{"compound": "Sr4MoAlO8", "space_group": "Cmmm", "system": "neutral O vacancy (next to 1 Al), 28-atom cell", "method": "GGA-PBEsol", "density of states within about 0.4 eV of the Fermi energy [states/eV per atom]": 0.270, "spin polarisation near the Fermi level [%]": 83.99, "total magnetic moment per cell [μB]": 4}
{"compound": "Pt2Cu", "space_group": "Cmcm", "method": "WC", "remark": "doubtful: it includes the strain energy of another functional's geometry", "enthalpy of formation [eV atom⁻¹]": -0.10}
{"compound": "Ga4Al4N7P", "space_group": "Cm, #8", "system": "V_N^0 defect (site 2 of 7), simulation box of 32 atoms", "method": "r²SCAN", "average outward movement of the atoms coordinating the defect site [Å]": -0.076, "maximum atomic displacement in the host lattice [Å]": 0.264}
{"compound": "Hf2IrSi2(100) surface", "space_group": "P4/mbm, #127", "system": "12.4 Å thin film", "method": "GGA-PBEsol", "density of states within about 0.2 eV of the Fermi energy [states/eV per atom]": 0.353}
{"compound": "CaPb(110) surface", "space_group": "P4/mmm, #123", "system": "15.1 Å thin film", "method": "LDA", "remark": "doubtful: it includes the strain energy of another functional's geometry", "γ_surf [J m⁻²]": 0.63}
{"compound": "Fr2Se3(110) surface", "space_group": "Cmc21, #36", "system": "6.5 Å thin film", "method": "r²SCAN", "IP [eV]": 3.80}
{"compound": "V2Mo3(10-11) surface", "space_group": "R-3m, #166", "system": "10.8 Å thin film", "method": "r²SCAN", "electron work function [eV]": 3.64}
{"compound": "MoRu5Co", "space_group": "P3m1, #156", "system": "Cu_Ru defect (site 4 of 10), 10% Cu substitution", "method": "GGA-PBEsol", "remark": "doubtful", "total magnetic moment per cell [μB]": 1.17}
{"compound": "La4HfAs5(100) surface", "space_group": "I4, #79", "system": "9.4 Å thin film", "method": "GGA-PBEsol", "electron work function [eV]": 3.22}
{"compound": "Zn2InAl3O8", "space_group": "P1, #1", "system": "Ga_Al defect (site 3 of 3), 1 of 6 replaced", "method": "GGA-PBEsol", "substitutional energy [eV]": 2.93}
{"compound": "AgIn", "space_group": "P6/mmm, #191", "method": "GGA-PBEsol", "enthalpy of formation [eV atom⁻¹]": -0.01}
{"compound": "Hf3Zr3CN5", "space_group": "Pmm2, #25", "system": "O_i^0 defect, simulation box of 24 atoms", "method": "AM05", "density of states within about 0.4 eV of the Fermi energy [states/eV per atom]": 0.242}
{"compound": "PdSe6Br2", "space_group": "P-1, #2", "system": "V_Se^0 defect (site 2 of 3), simulation box of 27 atoms", "method": "HSE06+D3(BJ)", "computed largest energy gap near the Fermi level [eV]": 1.403, "computed HOMO-LUMO gap [eV]": 1.403}
{"compound": "Sc3Ni7P4", "space_group": "C2/m, #12", "system": "Mn_Ni defect (site 2 of 4), 1 of 14 replaced", "method": "HSE", "remark": "doubtful: the cells may be in different spin or electronic states, so their differences needn't come from the stated change", "density of states within about 0.4 eV of the Fermi energy [states/eV per atom]": 0.236}
{"compound": "UIrAl", "space_group": "P-62m", "system": "(10-10) surface, 11.8 Å film", "method": "GGA-PBEsol", "electron work function [eV]": 3.18}
{"compound": "Au2SiTe4(101) surface", "space_group": "I-42m, #121", "system": "5.2 Å thin film", "method": "HSE", "remark": "doubtful: it includes the strain energy of another functional's geometry", "γ_surf [J m⁻²]": 0.17}
{"compound": "GdCo3Ga2", "space_group": "P6/mmm, #191", "system": "V_Ga^0 defect, simulation box of 36 atoms", "method": "PBEsol+DMFT", "long-time d-shell moment in the paramagnet (maximum over sites) [μB]": 0.675, "max. instantaneous d moment [μB]": 1.548}
{"compound": "HfPdGa2", "space_group": "Pnma", "system": "(100) surface, 9.8 Å film", "method": "GGA-PBEsol", "computed bandgap [eV]": 0.00}
{"compound": "Sr2AuN(11-20) surface", "space_group": "R-3m, #166", "system": "3.8 Å thin film", "method": "r²SCAN", "IP [eV]": 2.74}
{"compound": "MgYPd(10-10) surface", "space_group": "P-62m, #189", "system": "6.4 Å thin film", "method": "HSE", "electron work function [eV]": 3.11}
{"compound": "BaFeCuGa5", "space_group": "C2/m, #12", "method": "r²SCAN", "remark": "doubtful: it includes the strain energy of another functional's geometry", "enthalpy of formation [eV atom⁻¹]": -0.23}
{"compound": "Ga8AsSb7", "space_group": "P2", "system": "neutral As-on-Ga antisite (site 2 of 4), 32-atom cell", "method": "HSEsol", "computed largest energy gap near the Fermi level [eV]": 0.205, "computed HOMO-LUMO gap [eV]": 0.205}
{"compound": "YScCSe", "space_group": "P-3m1", "method": "r²SCAN", "density of states within about 0.4 eV of the Fermi energy [states/eV per atom]": 0.059}
{"compound": "ScZr9In2", "space_group": "P4/mmm", "system": "Pb substituting for In, 1 in 4", "method": "GGA-PBEsol", "substitutional energy [eV]": 0.26}
{"compound": "Ta3Nb5", "space_group": "P4/mmm, #123", "system": "V_Ta^0 defect (site 2 of 2), simulation box of 32 atoms", "method": "r²SCAN", "average outward movement of the atoms coordinating the defect site [Å]": -0.058, "maximum atomic displacement in the host lattice [Å]": 0.087}
{"compound": "VB", "space_group": "Pnma", "method": "SevenNet-0 (machine-learned potential)", "bulk modulus B0 [GPa]": 275}
{"compound": "CuNbO3", "space_group": "P-1, #2", "method": "r2SCAN+D3(BJ)-ATM", "enthalpy of formation [eV atom⁻¹]": -2.09}
{"compound": "HfNiGe(010) surface", "space_group": "Pnma, #62", "system": "3.8 Å thin film", "method": "r²SCAN", "computed bandgap [eV]": 0.00}
{"compound": "Sr2PtPd3", "space_group": "R-3m, #166", "system": "H_i^0 defect, simulation box of 24 atoms", "method": "OFR2", "density of states within about 0.4 eV of the Fermi energy [states/eV per atom]": 0.461}
{"compound": "Co3AuSn2", "space_group": "P-3m1", "method": "r²SCAN", "net spin moment [Bohr magnetons per atom]": 0.54}
{"compound": "LaGaSe2(010) surface", "space_group": "Pmc21, #26", "system": "11.6 Å thin film", "method": "HSE", "γ_surf [J m⁻²]": 0.76}
{"compound": "Si3Ge2Sn", "space_group": "Cm", "system": "(010) surface, 4.0 Å film, hydrogen-capped", "method": "GGA-PBEsol", "EA [eV]": 3.07}